DFT results

formula, case, functional, remark, thermochemical onset at 0 K [eV]
dissociative electron attachment to gas-phase RuCl(NH2) yielding Cl⁻ and Ru(NH2), -, r²SCAN-D4//ωB97X-D3(BJ), not checked against measurements, 0.69
gas-phase dissociative electron attachment e⁻ + MoO(NMe2)2 → MoO(NMe2)⁻ + NMe2, -, ωB97M-V//ωB97X-D3(BJ), not checked against measurements, 2.43
gas-phase dissociative ionization e⁻ + ZnMe(OSiMe3) → ZnMe⁺ + OSiMe3 + 2 e⁻, -, r²SCAN-D4//ωB97X-D3(BJ), not checked against measurements, 11.87
the gas-phase dissociative ionization e⁻ + AlHEt → AlEt⁺ + H + 2 e⁻, -, CCSD(T)//ωB97X-D3(BJ), not checked against measurements, 9.54
electron-induced heterolytic cleavage GeCl2(OH)2 → GeCl(OH)2⁺ + Cl⁻ in the gas phase, -, CCSD(T)//ωB97X-D3(BJ), not checked against measurements, 8.44
the gas-phase dissociative electron attachment e⁻ + ZrMeCl2 → ZrMeCl + Cl⁻, -, B2GP-PLYP-D3(BJ)//ωB97X-D3(BJ), not checked against measurements; a ground state's spin is unsure, 1.92
the gas-phase ion-pair formation e⁻ + EtPO3H2 → CH3CH2PO2OH⁺ (rearranged) + H⁻ + e⁻, parent molecule: ethylphosphonic acid, CCSD(T)//ωB97X-D3(BJ), not checked against measurements, 11.54
the gas-phase dissociative ionization e⁻ + CF3CHF → CF3CH⁺ (rearranged) + F + 2 e⁻, "parent molecule: 1,2,2,2-tetrafluoroethyl radical", B2GP-PLYP-D3(BJ)//ωB97X-D3(BJ), not checked against measurements, 12.76
gas-phase ion-pair formation e⁻ + c-Si5H10 → H9Si5⁺ (SMILES [SiH]1[SiH2][SiH2][SiH2][SiH2]1) + H⁻ + e⁻, parent molecule: cyclopentasilane, r²SCAN-D4//ωB97X-D3(BJ), not checked against measurements, 9.63
gas-phase dissociative electron attachment e⁻ + As(tBu)Cl2 → AsCl2⁻ + tBu, -, ωB97M-V//ωB97X-D3(BJ), not checked against measurements; a ground state's spin is unsure, 0.71
gas-phase dissociative electron attachment e⁻ + SnH(OMe)2 → SnH(OMe)⁻ + OCH3, -, PBE0-D3(BJ)//ωB97X-D3(BJ), not checked against measurements, 0.72
gas-phase dissociative electron attachment e⁻ + SiMe3(acac) → SiMe3⁻ + acac, acac: acetylacetonato, r²SCAN-D4//ωB97X-D3(BJ), not checked against measurements, 3.27